Simulation summary

SiC (No. 186), Cl on C's site at the C core of the basal 30° Shockley partial, 4H polytype, Burgers vector 1/3⟨1-100⟩, line along ⟨11-20⟩, glide plane (0001), core structure: glide set, with its core atoms paired along the line, one defect per 12.3 Å of line
functional: r2SCAN meta-GGA
nearest-neighbor distance of Cl at the dislocation core, charge state +1: 2.14 Å
Löwdin atomic charge of Cl at the dislocation core (defect charge state +1): 0.10 e
core-centre distance of the minimum-energy site, charge +1: 0.5 Å
Voronoi excess volume, before segregation, of its most favourable core site at charge +1: -3.6 %